| Crystal | Space group | System | Method | Remark | ⁵⁷Fe hyperfine principal value of smallest magnitude [MHz] | Principal component of the ⁵⁷Fe hyperfine tensor (second largest in magnitude) [MHz] | ⁵⁷Fe HFC tensor eigenvalue of greatest magnitude [MHz] | Core-polarization contribution to the ⁵⁷Fe isotropic hyperfine coupling constant [MHz] |
|---|---|---|---|---|---|---|---|---|
| monoclinic Ga2O3 | - | Fe–In defect pair (Fe_Ga–In_Ga), charge +1, spin 2, on the Ga site with 6 O at a mean 2.00 Å and the Ga site with 6 O at a mean 2.00 Å, about C1 symmetry, nucleus: Fe with 6 O at 1.82 to 2.10 Å, part of the defect and with the most spin | HSE06 hybrid DFT | transition-metal guests' couplings missed their lab check; the ground state is unsure; the orbital term is left out, and may be large | -10.8 | -18.6 | -21.8 | -31.5 |
| wurtzite GaN | P63mc | Fe on Ga's site next to Mg on Ga's site, charge -1, spin 5/2, about Cs symmetry, nucleus: Fe with 4 N at 1.92 to 1.98 Å, part of the defect and with the most spin | HSE06 hybrid DFT | transition-metal guests' couplings missed their lab check; the orbital term is left out, and may be large | -15.1 | -15.2 | -15.6 | -27.2 |